Simulation summary

* wurtzite AlN (P63mc), Na on Al's site, charge -1, spin 1/2, about Cs symmetry, nucleus: Al with 4 N at 1.88 to 1.90 Å, 4.57 Å from the atom with the most spin, mean of 2 alike: r2SCAN on HSE06 geometries quadrupole coupling eQVzz/h of ²⁷Al -2.18 MHz, net spin on the atom (in its Voronoi cell) 0.004 electrons
* alpha-Al2O3 (R-3c), Zn on Al's site next to a vacancy of Al, charge -2, spin 1, about C1 symmetry, nucleus: Al with 6 O at 1.80 to 2.06 Å, 1.87 Å from the atom with the most spin: HSE06 hybrid DFT quadrupole coupling eQVzz/h of ²⁷Al 1.93 MHz, field-gradient asymmetry η 0.46, net spin on the atom (in its Voronoi cell) -0.005 electrons, net s spin on the atom (in its PAW sphere) -0.002 electrons, net p spin on the atom (in its PAW sphere) -0.004 electrons